compound, space group, theory, remark, ΔH_mix relative to SrCaAsBr (P4/mmm) and SrCaPBr (P4/mmm) [meV atom⁻¹]
Sr2Ca2AsPBr2, I4/mmm, HSE06 hybrid DFT, doubtful: it includes the strain energy of another functional's geometry, -0.251